Simulation summary

PBE predicts that AsO₆Pb₂Ta (space group Fm3̄m, No. 225) has a directionally averaged hole effective mass (harmonic mean) of 0.316 m0.
LDA gives Sc2InN3 (space group P-3m1) (+2% biaxial strain in the (10-10) plane) a directionally averaged hole effective mass (harmonic mean) of 0.415 m0.